[HSE06 hybrid DFT] V_In–H complex near the a-HfO2/a-In2O3 interface, 3.0 Å into the a-In2O3 from interface 1 (remark: one site in one model; the glass itself may hold the carrier; includes a wider rearrangement of the stack; this method missed its lab check): trap energy E_T − E_V for the +4/-1 transition, with respect to the a-In2O3 valence band = 1.07 eV, trap energy E_T − E_V for the -1/-2 transition, with respect to the a-In2O3 valence band = 1.26 eV